B₂Cd₅O₁₄P₂Zn [P1, No. 1] was studied in r2SCAN meta-GGA, where its electron band mass equals 0.42 m₀.